Calculated properties

With DFT (r2SCAN), we obtain for Al2Mn5C3 in R-3m a density of states within about 0.2 eV of the Fermi level of 0.342 states/eV per atom, a spin polarisation near the Fermi level of -32.21 % and a largest spin moment on one atom of 2.663 μB. Calculations on Ni2PtRu6 in P-3m1 (pressure: 3 GPa) with DFT (r2SCAN) yield a density of states within about 0.2 eV of the Fermi level of 1.213 states/eV per atom.